formula	symmetry	case	functional	remark	result
NbRhSi	Pnma	r2SCAN-relaxed structure, b < a < c	LAK + Boltzmann transport with a constant mean free path	the same calculation in r2SCAN missed its lab check; the mean Hall coefficient's sign depends on the scattering that is assumed	295 K ordinary Hall coeff. (low field, B along a, − for electrons, + for holes) 6.33 ×10⁻¹⁰ m³/C; weak-field ordinary Hall coefficient at 295 K with the magnetic field along the b axis 7.55 ×10⁻¹⁰ m³/C; ordinary part of the weak-field Hall coefficient at 295 K for H//c (R$_H$ < 0 if electron-like) -5.99 ×10⁻¹⁰ m³/C; low-field ordinary Hall constant at 295 K, averaged over field directions (positive if hole-like) 2.63 ×10⁻¹⁰ m³/C
BaCuSn$_2$	Cmcm	DFT-r2SCAN optimised structure, c$_0$ < a$_0$ < b$_0$	LAK + Boltzmann transport with a constant relaxation time	the same calculation in r2SCAN missed its lab check on Hall coefficients for a constant mean free path; so anisotropic that a polycrystal's value can lie far from the mean	295 K ordinary Hall coeff. (low field, B along a, − for electrons, + for holes) 5.02 ×10⁻¹⁰ m³/C; weak-field ordinary Hall coefficient at 295 K with the magnetic field along the b axis 0.079 ×10⁻¹⁰ m³/C; ordinary part of the weak-field Hall coefficient at 295 K for H//c (R$_H$ < 0 if electron-like) -0.358 ×10⁻¹⁰ m³/C; low-field ordinary Hall constant at 295 K, averaged over field directions (positive if hole-like) 1.58 ×10⁻¹⁰ m³/C
LiCa2Si3	Pnnm	r2SCAN structure, axes c < a < b	r2SCAN + Boltzmann transport with a constant mean free path	this method missed its lab check; so anisotropic that a polycrystal's value can lie far from the mean; numerically unsure, as it hardly conducts in one direction	295 K ordinary Hall coeff. (low field, B along a, − for electrons, + for holes) 0.931 ×10⁻¹⁰ m³/C; weak-field ordinary Hall coefficient at 295 K with the magnetic field along the b axis 13.1 ×10⁻¹⁰ m³/C; ordinary part of the weak-field Hall coefficient at 295 K for H//c (R$_H$ < 0 if electron-like) 17.0 ×10⁻¹⁰ m³/C; low-field ordinary Hall constant at 295 K, averaged over field directions (positive if hole-like) 10.3 ×10⁻¹⁰ m³/C
Sc2Ni2Sn	P4/mbm	r2SCAN structure	r2SCAN + Boltzmann transport with a constant mean free path	this method missed its lab check; the mean Hall coefficient's sign depends on the scattering that is assumed; so anisotropic that a polycrystal's value can lie far from the mean	295 K ordinary Hall coeff. (low field, B along a, − for electrons, + for holes) -0.364 ×10⁻¹⁰ m³/C; ordinary part of the weak-field Hall coefficient at 295 K for H//c (R$_H$ < 0 if electron-like) -5.18 ×10⁻¹⁰ m³/C; low-field ordinary Hall constant at 295 K, averaged over field directions (positive if hole-like) -1.97 ×10⁻¹⁰ m³/C
Zr$_5$Sn$_3$S	P6$_3$/mcm	after r2SCAN structural relaxation	r2SCAN + Boltzmann transport with a constant relaxation time	this method missed its lab check on Hall coefficients for a constant mean free path; a component's sign depends on the scattering that is assumed; so anisotropic that a polycrystal's value can lie far from the mean	295 K ordinary Hall coeff. (low field, B along a, − for electrons, + for holes) 5.84 ×10⁻¹⁰ m³/C; ordinary part of the weak-field Hall coefficient at 295 K for H//c (R$_H$ < 0 if electron-like) 1.10 ×10⁻¹⁰ m³/C; low-field ordinary Hall constant at 295 K, averaged over field directions (positive if hole-like) 4.26 ×10⁻¹⁰ m³/C
LuNiBC	P4/nmm	after r2SCAN structural relaxation	r2SCAN with spin–orbit coupling + Boltzmann transport with a constant relaxation time	the same calculation in r2SCAN missed its lab check on Hall coefficients for a constant mean free path; a component's sign depends on the scattering that is assumed	295 K ordinary Hall coeff. (low field, B along a, − for electrons, + for holes) -6.78 ×10⁻¹⁰ m³/C; ordinary part of the weak-field Hall coefficient at 295 K for H//c (R$_H$ < 0 if electron-like) -0.957 ×10⁻¹⁰ m³/C; low-field ordinary Hall constant at 295 K, averaged over field directions (positive if hole-like) -4.84 ×10⁻¹⁰ m³/C
Li3Tl	Fm-3m	r2SCAN structure	r2SCAN + Boltzmann transport with a constant mean free path	this method missed its lab check	ordinary R$_H$ at 295 K (low-field limit, negative if electron-like) 0.621 ×10⁻¹⁰ m³/C
SrNiIn4	Cmcm	r2SCAN structure, axes a < c < b	LAK + Boltzmann transport with a constant relaxation time	the same calculation in r2SCAN missed its lab check on Hall coefficients for a constant mean free path	295 K ordinary Hall coeff. (low field, B along a, − for electrons, + for holes) -0.945 ×10⁻¹⁰ m³/C; weak-field ordinary Hall coefficient at 295 K with the magnetic field along the b axis 0.319 ×10⁻¹⁰ m³/C; ordinary part of the weak-field Hall coefficient at 295 K for H//c (R$_H$ < 0 if electron-like) 2.17 ×10⁻¹⁰ m³/C; low-field ordinary Hall constant at 295 K, averaged over field directions (positive if hole-like) 0.515 ×10⁻¹⁰ m³/C
A15 Nb$_3$Ga	-	after r2SCAN structural relaxation	LAK + Boltzmann transport with a constant relaxation time	the same calculation in r2SCAN missed its lab check on Hall coefficients for a constant mean free path; the lattice has imaginary phonons at 295 K in one or more functionals; the mean Hall coefficient's sign depends on the scattering that is assumed	ordinary R$_H$ at 295 K (low-field limit, negative if electron-like) 0.898 ×10⁻¹⁰ m³/C
Li$_9$Al$_4$	C2/m	relaxed using the r2SCAN functional, b the shortest axis and a the longest	PBEsol + Boltzmann transport with a constant mean free path	the same calculation in r2SCAN missed its lab check; a component's sign depends on the scattering that is assumed	low-field ordinary Hall constant at 295 K, averaged over field directions (positive if hole-like) -0.344 ×10⁻¹⁰ m³/C
Y$_3$Ni$_4$B$_4$C$_3$	I4/mmm	after r2SCAN structural relaxation	r2SCAN with spin–orbit coupling + Boltzmann transport with a constant relaxation time	the same calculation in r2SCAN missed its lab check on Hall coefficients for a constant mean free path	295 K ordinary Hall coeff. (low field, B along a, − for electrons, + for holes) -5.24 ×10⁻¹⁰ m³/C; ordinary part of the weak-field Hall coefficient at 295 K for H//c (R$_H$ < 0 if electron-like) -4.83 ×10⁻¹⁰ m³/C; low-field ordinary Hall constant at 295 K, averaged over field directions (positive if hole-like) -5.10 ×10⁻¹⁰ m³/C
Ba$_3$Rh$_4$Ge$_{16}$	I4/mmm	after r2SCAN structural relaxation	PBEsol + Boltzmann transport with a constant mean free path	the same calculation in r2SCAN missed its lab check	295 K ordinary Hall coeff. (low field, B along a, − for electrons, + for holes) -2.34 ×10⁻¹⁰ m³/C; ordinary part of the weak-field Hall coefficient at 295 K for H//c (R$_H$ < 0 if electron-like) 1.73 ×10⁻¹⁰ m³/C; low-field ordinary Hall constant at 295 K, averaged over field directions (positive if hole-like) -0.981 ×10⁻¹⁰ m³/C